DFT results

formula & system & method & remark & interlayer spacing (between the lower NiAl and the upper Al3Sc) [Å] & shortest Al-Al distance (between the lower NiAl and the upper Al3Sc) [Å] & shortest Al–Sc distance across the lower NiAl/upper Al$_{3}$Sc interface [Å] & shortest Ni–Al distance across the lower NiAl/upper Al$_{3}$Sc interface [Å] & shortest Ni–Sc distance across the lower NiAl/upper Al$_{3}$Sc interface [Å] \\
\hline
CsCl-type NiAl(110) / L12 Al3Sc(111) junction & bottom-to-top order, 10:4 surface-cell match, maximum strain 0.6%, 6° twist between close-packed rows of successive crystals & r2SCAN & an idealized interface & 2.27 & 2.60 & 2.89 & 2.35 & 2.56 \\